Simulation summary

an O vacancy near the interface of amorphous Al2O3 on amorphous InGa3Zn2O8, 4.0 Å into the amorphous InGa3Zn2O8 from interface 1, at a site bonded to 2 Ga + 1 In; DFT-r2SCAN (remark: one site in one model; shallow levels aren't counted; a nearby site is lower; a lower state of another sort isn't counted; a lower structure may be missing); thermodynamically stable charge state with EF at the valence band maximum of amorphous InGa3Zn2O8 2 e; charge state of lowest formation energy at the conduction band minimum of amorphous InGa3Zn2O8 0.00 e